Simulation summary

1. K2(OH)Br [P21/m], interstitial H: r²SCAN with HSE06 band edges zero phonon line (hole capture at charge 0) 3.42 eV, relaxation energy (hole capture at charge 0) 3.14 eV, mean phonon energy (hole capture at charge 0) 153 meV, classical barrier to nonradiative capture (hole capture at charge 0) 0.01 eV